orthorhombic Pd3Co (space group Pmmn), ↑↓↑↓ spin order
functional: PBEsol
density of states within about 0.4 eV of the Fermi level: 1.635 states/eV per atom
largest spin moment on one atom: 2.073 μB
energy relative to the parallel start: 174.5 meV per Co atom
measured: Pd3Co (phase not stated): ordered moment 1.92 μB (for Co, neutron diffraction)

CH6F6N3As (space group R-3m), at 6 GPa
functional: HSE06+D3(BJ)
volume: 8.0 Å³/atom

rhombohedral Bi2Sb2Se3Te3 (space group R3m), R3m atomic arrangement with 0% mixed pairs
functional: r2SCAN+D3(BJ)
energy relative to the R-3m order with 0% unlike pairs: 5.673 meV/atom

monoclinic Li2C2N2SeS (space group Pm)
functional: PET-MAD-S 1.6 (machine-learned potential)
shear modulus (Hill average): 5.32 GPa
Young's modulus (Hill average): 14.35 GPa
Poisson's ratio (Hill average): 0.348
longitudinal speed of sound in a polycrystal: 3.689 km/s
transverse speed of sound in a polycrystal: 1.781 km/s
elastic Debye temperature: 213.1 K